First-principles data

Task: estimate the r2SCAN-D4//ωB97X-D3(BJ) result for the gas-phase dissociative ionization e⁻ + BMe2(CH2Ph) → BMe(CH2Ph) + CH3⁺ + 2 e⁻ (remark: not checked against measurements).
Answer: thermochemical threshold energy at 0 K 14.25 eV

Q: What does r2SCAN-D4//ωB97X-D3(BJ) give for the gas-phase dissociative ionization e⁻ + Zr(OMe)3(SMe) → Zr(OMe)3 + SMe⁺ (rearranged) + 2 e⁻ (remark: not checked against measurements)?
A: The thermochemical threshold energy at 0 K is 11.53 eV.

Q: What does CCSD(T)//ωB97X-D3(BJ) give for acac⁻ formation by DEA to gaseous BCl$_{2}$(acac), with BCl$_{2}$ as the neutral co-fragment (acac: acetylacetonato) (remark: not checked against measurements)?
A: The thermochemical threshold energy at 0 K is 2.99 eV.

Q: What does PBE0-D3(BJ)//ωB97X-D3(BJ) give for the gas-phase dissociative ionization e⁻ + Ni(dmae)2 → Ni(dmae) + dmae⁺ (rearranged) + 2 e⁻ (dmae: 2-dimethylaminoethoxo) (remark: not checked against measurements)?
A: The thermochemical threshold energy at 0 K is 9.09 eV.

Q: What does r2SCAN-D4//ωB97X-D3(BJ) give for the gas-phase dissociative ionization e⁻ + TeCl(OtBu) → Te(OtBu)⁺ + Cl + 2 e⁻ (remark: not checked against measurements)?
A: The thermochemical threshold energy at 0 K is 10.57 eV.

Task: estimate the CCSD(T)//ωB97X-D3(BJ) result for the gas-phase dissociative ionization e⁻ + TiH(NHMe)3 → Ti(NHMe)3 + H⁺ + 2 e⁻ (remark: not checked against measurements).
Answer: thermochemical threshold energy at 0 K 16.48 eV

Task: estimate the r2SCAN-D4//ωB97X-D3(BJ) result for the gas-phase ion-pair formation e⁻ + MoCl4(thf)2 → MoCl4(thf)⁻ + THF⁺ + e⁻ (thf: tetrahydrofuran) (remark: not checked against measurements).
Answer: thermochemical threshold energy at 0 K 7.27 eV

Q: What does B2GP-PLYP-D3(BJ)//ωB97X-D3(BJ) give for the gas-phase dissociative ionization e⁻ + PdCl2(tmeda) → PdCl(tmeda)⁺ + Cl + 2 e⁻ (tmeda: tetramethylethylenediamine) (remark: not checked against measurements)?
A: The thermochemical threshold energy at 0 K is 9.64 eV.